We ran r2SCAN+rVV10 on Be2GeHf4SiTe2 (Pmm2, #25) (element: Ge) and found that its Vzz(Ge) is -1.35 10²¹ V/m², its germanium quadrupole asymmetry parameter is 0.30, its quadrupole coupling of ⁷³Ge is 6.41 MHz and its frequency of ⁷³Ge's highest NQR line is 1.06 MHz.